With rVV10, we obtain for TiSnTaS6 in #156 (uniaxially strained by -1% along [11-20]) a N(E) within ~0.2 eV of EF of 0.329 states/eV per atom, a strain energy of 0.823 meV atom⁻¹ and a σ (uniaxial, tension positive) of -1.287 GPa. Calculations on Ti3Ru2Al in #123 with TM yield a N(E) within ~0.2 eV of EF of 0.684 states/eV per atom. With LDA, we obtain for RuNiCu3Al5 in #99 a N(E) within ~0.2 eV of EF of 0.221 states/eV per atom. With HISS, we obtain for V in Im-3m (+2.25% uniaxial strain along [111], other dimensions held) a N(E) within ~0.2 eV of EF of 1.294 states/eV per atom, an avg. Fermi velocity vF of 5.175 10⁵ m/s, a strain energy of 2.169 meV atom⁻¹ and a σ (uniaxial, tension positive) of 2.744 GPa. With LDA, we obtain for FeIr4Zn2Sn in #123 a N(E) within ~0.2 eV of EF of 0.293 states/eV per atom, an electron spin polarization in an energy window around EF of 4.98 %, an arithmetic mean of the Voigt and Reuss shear moduli of 92.96 GPa, a Hill-averaged Young's modulus of 248.8 GPa, an elastic tensor component C11 of 401.1 GPa and an elastic tensor component C12 of 146.5 GPa. With HSE06, we obtain for Ti3Sn in #221 (-1.6% biaxial strain parallel to (001)) (remark: doubtful: the average over energy may be far from the value at the Fermi level itself, and can even change the other way) a N(E) within ~0.2 eV of EF of 0.754 states/eV per atom. Calculations on MoRu5Si4 in #123 with LDA (remark: doubtful) yield a N(E) within ~0.2 eV of EF of 0.269 states/eV per atom. Calculations on Na2TiN2 in #164 with GAM yield a N(E) within ~0.2 eV of EF of 0.294 states/eV per atom, an elastic tensor component C11 of 169.1 GPa, an elastic tensor component C12 of 47.31 GPa, an elastic tensor component C13 of 9.90 GPa, an elastic tensor component C33 of 55.45 GPa and an elastic tensor component C44 of -0.02 GPa. With PBEsol, we obtain for BaRu2Sb2 in #139 a N(E) within ~0.2 eV of EF of 0.390 states/eV per atom. Calculations on Pd3S in #63 (-2% biaxial strain parallel to (010)) with r2SCAN-L yield a N(E) within ~0.2 eV of EF of 0.360 states/eV per atom. With r2SCAN+rVV10, we obtain for TaCuAl in #74 a N(E) within ~0.2 eV of EF of 0.482 states/eV per atom. With HSE06, we obtain for Sc6ZrTiO2 in Cm (on the lattice of Sc6HfZrO2) a N(E) within ~0.2 eV of EF of 0.697 states/eV per atom. With PBEsol, we obtain for Ta2Co3Ir in R-3m a N(E) within ~0.2 eV of EF of 1.343 states/eV per atom, an electron spin polarization in an energy window around EF of -20.00 % and a maximum spin magnetic moment on a single atom of 0.454 μ_B. With PBEsol, we obtain for Pd2CuSn4 in #166 (+2% biaxial strain parallel to (11-20)) a N(E) within ~0.2 eV of EF of 0.382 states/eV per atom, a strain energy of 5.579 meV atom⁻¹ and a mean in-plane normal stress in the tension-positive convention of 2.057 GPa. With r²SCAN, we obtain for Fe2Mn3Pt2Ni in Amm2 a N(E) within ~0.2 eV of EF of 0.954 states/eV per atom, an electron spin polarization in an energy window around EF of -21.30 % and a maximum spin magnetic moment on a single atom of 3.442 μ_B. Calculations on TaNbNiAl in #216 (same cell size and shape as TaMoNiAl) with PBEsol yield a N(E) within ~0.2 eV of EF of 1.349 states/eV per atom, an avg. Fermi velocity vF of 2.298 10⁵ m/s, an arithmetic mean of the Voigt and Reuss shear moduli of 34.14 GPa, a Hill-averaged Young's modulus of 97.00 GPa, an elastic tensor component C11 of 240.7 GPa and an elastic tensor component C12 of 184.7 GPa.